Within r2SCAN, AgNa2SbS3 [P2_1/m, #11] is found to have an enthalpy of formation of -0.75 eV/atom.
Within r2SCAN, Cd2SrP2 [P-3m1, #164] is found to have a magnetic moment per atom of 0.00 μB per atom.